DFT results

## cubic CoFe2O4 (space group Fd-3m), at 5 GPa
PBE results
average DOS within approximately ±0.4 eV of the Fermi level: 1.167 states/eV per atom
DOS spin polarization near E_F: -29.09 %
maximum atom-resolved spin moment: 1.292 Bohr magnetons

## hexagonal Co6ZrSiGe5 (space group P6mm)
SCAN results
average DOS within approximately ±0.4 eV of the Fermi level: 0.508 states/eV per atom

## monoclinic TaW3S8 (space group Cm)
r2SCAN+rVV10 results
remark: doubtful
average DOS within approximately ±0.4 eV of the Fermi level: 0.217 states/eV per atom

## monoclinic VCo2NiSi2 (space group P21/m)
SCAN results
average DOS within approximately ±0.4 eV of the Fermi level: 0.736 states/eV per atom